DFT results

* Sc$_2$(CN$_2$)$_3$ (R$\bar{3}$c, rhombohedral): r2SCAN+rVV10 strength per volume of all the infrared lines between 1800 and 2500 cm⁻¹ 113.93 km/mol per Å³
* Hf(CN$_2$)$_2$ (Pnnm, orthorhombic): r2SCAN+rVV10 strength per volume of all the infrared lines between 1800 and 2500 cm⁻¹ 121.82 km/mol per Å³